Computed values

Formula & Case & Theory & Remark & ¹⁷O C_Q [MHz] & Electric field gradient asymmetry parameter \\
\hline
amorphous mixed oxide of indium, gallium and zinc in the atomic proportions 4:1:1 & O atom (bonded to 4 In; 2.97 Å from the defect) at interstitial H (charge +1; as a hydroxyl; nearest metals Ga at 2.7 Å, Ga at 2.7 Å, In at 2.8 Å, In at 2.8 Å and In at 3.0 Å) & DFT (r2SCAN) & such values missed their lab check; a learned potential made the glass & -1.63 & 0.87 \\